| Formula | Symmetry | Case | Functional | Result |
|---|---|---|---|---|
| Ga5AlN6 | P3m1 | +2.4% biaxial strain in the (0001) plane, other dimensions held | GW (G0W0@PBE) | computed direct gap Eg,dir 3.010 eV |
| LiSbOSe | R3m | - | PBEsol | V/N 17 A^3/atom |
| ScPb2TaO6 | Pmm2 | -3% uniaxial strain parallel to [100] | SevenNet-0 (machine-learned potential) | V/N 15 A^3/atom |
| BaSrZr2O6 | Amm2 | - | r²SCAN+rVV10 | computed energy gap 3.8 eV |